Q: What does DD-PBE0 on HSE06 geometries give for a vacancy of Ga next to a vacancy of P in zinc-blende GaP [F-43m] (charge +2, spin 1, about Cs symmetry) (remark: such values missed their lab check; not corrected for spin contamination; values under 150 MHz may be the supercell's)?
A: The axial ZFS D_SS from the spin-spin interaction alone is 767 MHz and the unsigned ZFS E value (electron spin dipolar term only) is 87 MHz.

Task: estimate the HSE06 result for Zn on Si's site in 4H-SiC [P63mc] (4H polytype, charge +1, spin 3/2, on the hexagonal site of Si, about C3v symmetry) (remark: such values missed their lab check; not corrected for spin contamination; values under 150 MHz may be the supercell's).
Answer: axial ZFS D_SS from the spin-spin interaction alone 72 MHz and unsigned ZFS E value (electron spin dipolar term only) 0.00 MHz

Q: What does HSE06 give for P at the O position in MgO (charge +1, spin 1, about D3d symmetry) (remark: such values missed their lab check; not corrected for spin contamination)?
A: The axial ZFS D_SS from the spin-spin interaction alone is 8177 MHz and the unsigned ZFS E value (electron spin dipolar term only) is 0.00 MHz.

Q: What does DD-PBE0 on HSE06 geometries give for C at the O position paired with P at the Si position in low quartz (SiO₂) (charge +1, spin 1, about C1 symmetry) (remark: such values missed their lab check; not corrected for spin contamination)?
A: The axial ZFS D_SS from the spin-spin interaction alone is 25069 MHz and the unsigned ZFS E value (electron spin dipolar term only) is 288 MHz.

Q: What does r²SCAN on HSE06 geometries give for Sn on Si's site next to a vacancy of Si in diamond cubic Si [Fd-3m] (charge 0, spin 1, about D3d symmetry) (remark: such values missed their lab check; the ground state is unsure; not corrected for spin contamination)?
A: The axial ZFS D_SS from the spin-spin interaction alone is 233 MHz and the unsigned ZFS E value (electron spin dipolar term only) is 0.00 MHz.

Q: What does HSE06 give for Mg at the In position paired with the In vacancy in c-In₂O₃ (charge 0, spin 1, on the In site with 6 O at a mean 2.18 Å and the In site with 6 O at a mean 2.19 Å, about C1 symmetry) (remark: such values missed their lab check; not corrected for spin contamination)?
A: The axial ZFS D_SS from the spin-spin interaction alone is 55889 MHz and the unsigned ZFS E value (electron spin dipolar term only) is 378 MHz.

Q: What does DD-PBE0 on HSE06 geometries give for a vacancy paired with H in an interstitial position in diamond (C) (charge 0, spin 3/2, about C3v symmetry) (remark: such values missed their lab check; a state with opposed spins is lower; not HSE06's ground state; not corrected for spin contamination)?
A: The axial ZFS D_SS from the spin-spin interaction alone is 1887 MHz and the unsigned ZFS E value (electron spin dipolar term only) is 0.00 MHz.

Task: estimate the PBEsol on HSE06 geometries result for a vacancy of Ti in rutile TiO2 [P42/mnm] (charge 0, spin 1, about C1 symmetry) (remark: such values missed their lab check; the state is in doubt; not corrected for spin contamination).
Answer: axial ZFS D_SS from the spin-spin interaction alone 45802 MHz and unsigned ZFS E value (electron spin dipolar term only) 397 MHz